Sr2RhH2 (I4/mmm, No. 139) | PBEsol | E_f -0.47 eV per atom